Computed values

Formula	Space group	Case	Method	Remark	Dislocation binding energy of the defect with charge 0, positive if attractive [eV]
cubic gallium(III) arsenide (GaAs)	F4̄3m, No. 216	N_As at the Ga-core Lomer edge dislocation, Burgers vector 1/2⟨110⟩, line along ⟨110⟩, glide plane (001), core structure: 5/7 ring, one defect per 16.0 Å of line	r²SCAN	this method missed its lab check in Si; the clean dislocation would itself be charged; the crystal between the cell's cores is strongly sheared	1.12